Calculated properties

amorphous TiSi2O6, one Cl2 molecule, at one cell's bottleneck, in a ring of 1 Ti, 5 Si and 6 O atoms, centred 1.86 Å from the nearest atom of the undisturbed glass, closest contact Cl to O 2.69 Å / rev-vdW-DF2 on r²SCAN+rVV10 geometries (remark: not checked against measurements; a learned potential made the glass; for the intact gas, which may also react with the glass) / Ea for permeation (highest transition state on the easiest route through the glass vs. the free gas) 2.12 eV / ETS − E_min for diffusion (TS: highest point of the easiest path through the glass, min: lowest-energy site) 2.45 eV
non-crystalline SnO₂, one triplet O2 molecule, at one cell's bottleneck, in a ring of 6 Sn and 6 O atoms, centred 1.28 Å from the nearest atom of the undisturbed glass, closest contact O to O 2.15 Å / PBE0-D3(BJ) on r²SCAN+rVV10 geometries (remark: not checked against measurements; a learned potential made the glass; bonds of the glass change; the search can miss sites where the gas takes an electron or reacts; a lower path may be missing; the top is approximate, as no saddle converged) / Ea for permeation (highest transition state on the easiest route through the glass vs. the free gas) 4.49 eV / ETS − E_min for diffusion (TS: highest point of the easiest path through the glass, min: lowest-energy site) 2.46 eV
non-crystalline GeS₂, one NH3 molecule, at the migration bottleneck of one glass model, centred 2.23 Å from the nearest atom before gas insertion, tightest contact 2.23 Å from guest N to host Ge / PBE0-D3(BJ) on r²SCAN+rVV10 geometries (remark: not checked against measurements; a learned potential made the glass; a lower path may be missing) / Ea for permeation (highest transition state on the easiest route through the glass vs. the free gas) -0.08 eV / ETS − E_min for diffusion (TS: highest point of the easiest path through the glass, min: lowest-energy site) 1.03 eV
non-crystalline MgAl₂O₄, one H2 molecule, at one cell's bottleneck, in a ring of 2 Al, 2 Mg and 4 O atoms, centred 1.18 Å from the nearest atom of the undisturbed glass, closest contact H to Mg 1.86 Å / rev-vdW-DF2 on r²SCAN+rVV10 geometries (remark: not checked against measurements; a learned potential made the glass; bonds of the glass change) / Ea for permeation (highest transition state on the easiest route through the glass vs. the free gas) 1.54 eV / ETS − E_min for diffusion (TS: highest point of the easiest path through the glass, min: lowest-energy site) 1.35 eV